First-principles data

1. amorphous InGaZnO4, O atom (bonded to 3 In and 1 Zn; 2.41 Å from the defect) at interstitial H (charge -1; as H on metal; nearest metals Zn at 1.6 Å, Zn at 1.8 Å, In at 2.7 Å, In at 2.7 Å and Zn at 3.2 Å): r2SCAN (remark: such values missed their lab check; a learned potential made the glass; usually not the lowest form at this charge; includes a lasting rearrangement of the glass) ¹⁷O quadrupole coupling constant (C_Q) 3.04 MHz, electric field gradient asymmetry parameter 0.52